Calculations on substitutional C on the Ga site at the Ga core of the undissociated 60° dislocation in gallium arsenide (F-43m) (Burgers vector 1/2⟨110⟩, line along ⟨110⟩, glide plane (111), core structure: glide set, with a 5/7 ring and a single period, one defect per 16.0 Å of line) with DFT (r2SCAN) yield a shortest interatomic distance from C in the bulk crystal (charge state +1) of 2.11 Å and a Löwdin atomic charge on C in the bulk (q = +1) of -0.46 e.